First-principles data

- diamond cubic Si, Zn_Si center, charge 0, spin 1, about C3v symmetry, nucleus: Si with 4 Si at 2.35 to 2.36 Å, 6.01 Å from the atom with the most spin, mean of 3 alike: PBEsol on HSE06 geometries (remark: the ground state is unsure; sensitive to the k-mesh; the isotropic part lacks core polarization) isotropic ²⁹Si hyperfine coupling a -3.30 MHz, axial ²⁹Si hyperfine coupling b (A∥ = a + 2b) -1.43 MHz